DFT results

PBEsol predicts that ZrPdSn (P63mc) has a longitudinal sound velocity v_l (polycrystalline) of 4.777 km s⁻¹, a transverse wave speed c_T in a polycrystalline solid of 2.572 km s⁻¹ and a Debye temperature from elastic constants of 316.8 K.
HSE06 gives Nb3Zn2In (P4/mmm) an elastic stiffness constant C33 of 210.8 GPa, an elastic stiffness constant C44 of 112.4 GPa, a VRH Poisson's ratio of 0.306, a longitudinal sound velocity v_l (polycrystalline) of 5.286 km s⁻¹, a transverse wave speed c_T in a polycrystalline solid of 2.797 km s⁻¹ and a Debye temperature from elastic constants of 361.6 K.
HLE17 predicts that CaGa2Se4 (I422) has a calculated direct gap E_g,dir of 2.302 eV.
HSE06 gives NiCu (Pm-3m) a density of states within about 0.2 eV of the Fermi energy of 0.539 states/eV per atom, a spin polarization around the Fermi energy of -55.74 % and a maximum local spin moment of 0.775 μ_B.
rSCAN gives ZrNi2Si2 (I4/mmm) (at 7.5 GPa) a density of states within about 0.2 eV of the Fermi energy of 0.540 states/eV per atom.
vdW-DF2 predicts that In4BAs2PSb2 (Cm) has a volume of 30 Å^3/atom.
r²SCAN predicts that CdZn2SeTe2 (P2) has a CBM effective mass of 0.08 mₑ.
r²SCAN predicts that Ba2ZnAl7 (P-4m2) has a room-temperature resistivity of 27 uOhm cm.
LDA+U predicts that LaTeSe2O (P4/nmm) has a volume of 23 Å^3/atom.
r²SCAN predicts that Sr2HfS4 (I4/mmm) has a calculated direct gap E_g,dir of 0.965 eV.
r²SCAN predicts that MgLu2IrO6 (R-3) (on the lattice of MgLu2CoO6) (remark: without LO-TO splitting) has a top zone-centre optical mode of 797 cm^-1.
MS-B86bl gives NaTaN2 (I-42d) a volume of 16 Å^3/atom.